* a-SiO2 with a surface OH coverage of 4.1 per nm², reaction Ru(acac)2(CO)2 → Ru(acac)2(CO)* + CO (Ru(acac)2(CO)2 = bis(acetylacetonato)dicarbonylruthenium) at a full inhibitor layer of acetic acid (bound by AcOH + OH* → C2H3O2* + H2O; 3.4 per nm²), less one molecule per cell,, 1.45 nm² supercell, gas pressure 10 Pa: transition-state theory on ωB97M-V//r2SCAN+rVV10 (remark: not checked against measurements; one patch of a glass that a learned potential made; the slab has a lower form; with estimated vibrations) common logarithm of the net per-site reaction rate in s⁻¹ at 150 °C, competition from other reactions ignored -12.2, common logarithm of the net per-site reaction rate in s⁻¹ at 250 °C, competition from other reactions ignored -10.6, common logarithm of the net per-site reaction rate in s⁻¹ at 350 °C, competition from other reactions ignored -9.5